DFT results

| Crystal | Symmetry | Case | Method | Remark | E_f [eV] |
|---|---|---|---|---|---|
| Li2MgGeS4 | I-4 | neutral S-on-Ge antisite, 32-atom cell, from the pure elements | GGA-PBEsol | - | 3.52 |
| SnCd2Br6 | C2/m, monoclinic | point defect Sn_Cd^0, 36-atom supercell, elemental reference states | r²SCAN | doubtful: it includes the strain energy of another functional's geometry | 0.89 |